Simulation summary

compound; symmetry; case; theory; remark; energy relative to the P-43m order [meV/atom]
orthorhombic Ag3NbSe4; Imm2; -; r²SCAN; doubtful: it includes the strain energy of another functional's geometry; 167.6
orthorhombic ordered Sn0.75Si0.25C; Amm2; Ima2-ordered; HSE06; doubtful: it includes the strain energy of another functional's geometry; 34.19
cubic ordered Al0.75In0.25N; P-43m; P-42m-ordered; PBE; -; 0.000